Compound & System & Method & Remark & Harmonic wavenumber of the band's lowest mode [cm-1] & Harmonic wavenumber of the band's highest mode [cm-1] \\
\hline
(2×1)-reconstructed Si(100) surface with each dimer capped by one OH and one H and all OH on the same side of the row & band of the umbrella of CH3 bonded to Si (3 modes per cell) at the reacting site after the step O-H* + SiMe3(NMe2) → O-SiMe3* + HNMe2, cell area 1.2 nm² & r²SCAN+rVV10 & the product may have lower forms & 1261 & 1270 \\
(110)-oriented germanium with hydrogen surface termination outside the reaction site & band of the bend of GeH bonded to three Ge (2 modes per cell) at the reacting site before the step SiH3CH3(g) → SiH2CH3* + H* (at two bonded surface atoms (bare Ge and bare Ge)), cell area 1.4 nm² & r²SCAN+rVV10 & - & 566 & 580 \\
β-Si3N4(0001) with 6.0 NH2 and 6.0 NH per nm² & band of the wag of CH2 bonded to C and N (mixed with the umbrella of CH3 bonded to C; 2 modes per cell) at the reacting site after the step N-H* + Hf(NEtMe)4 → N-Hf(NEtMe)3* + HNEtMe, 1.5 nm² cell & r²SCAN+rVV10 & such values missed their lab check in r2SCAN+rVV10; the product may have lower forms & 1370 & 1385 \\
α-cristobalite SiO2(101) with 4.9 single silanols per nm² & band of the antisymmetric C-H stretch of CH3 bonded to N (the lower in wavenumber of 2 such; 3 modes per cell) at the reacting site after the step O-Hf(C5H5)(NMe2)2* → O-HfH(C5H5)(NMe2)* + MeN=CH2 (earlier: HfCp(NMe2)3 binds at O-H and loses NMe2 as HNMe2), 1.6 nm² cell & r²SCAN+rVV10 & such values missed their lab check in r2SCAN+rVV10; the product may have lower forms & 3003 & 3044 \\
AlN(10-10), with one NH2 on each top Al and one H on each top N & band of the rock of NH2 bonded to Al (2 modes per cell) at the reacting site before the step N-H* + SiMe3(NMe2) → N-SiMe3* + HNMe2, 0.9 nm² cell & r²SCAN+rVV10 & less sure, as it couples to atoms that were held & 729 & 753 \\
hydroxylated α-Al2O3(0001), with 15.3 bridging OH per nm² & band of the bend of CH bonded to two C and Hf (mixed with the C-C stretch of CH bonded to two C and Hf; the 4th highest in wavenumber of 8 such; 3 modes per cell) at the reacting site after the step O-H* + Hf(MeCp)2Me(OMe) → O-Hf(MeCp)2(OMe)* + CH4, 1.4 nm² cell & r²SCAN+rVV10 & such values missed their lab check in r2SCAN+rVV10; the product may have lower forms & 1061 & 1096 \\
hydroxyl-terminated monoclinic HfO$_{2}$($\bar{1}$11) with 2.3 terminal and 2.3 bridged OH per nm² & band of the antisymmetric deformation of CH3 bonded to C (2 modes per cell) at the reacting site after the step O-H* + ZnEt2 → O-ZnEt* + C2H6, cell area 1.3 nm² & r²SCAN+rVV10 & such values missed their lab check in r2SCAN+rVV10; the product may have lower forms & 1486 & 1508 \\
otherwise H-saturated 4H-SiC(0001) surface & band of the bend of SiH bonded to three C (2 modes per cell) at the reacting site before the step Cl* + H* → HCl(g) (at two neighbouring top atoms (Si-Cl and Si-H)), cell area 1.0 nm² & r²SCAN+rVV10 & less sure, as it couples to atoms that were held & 784 & 801 \\
Mo(110), with half a layer of O in threefold hollows (2×1) & band of the antisymmetric Mo-O stretch of O bonded to three Mo (the higher in wavenumber of 2 such; 8 modes per cell), 1.1 nm² cell & r²SCAN+rVV10 & such values missed their lab check in r2SCAN+rVV10 & 447 & 483 \\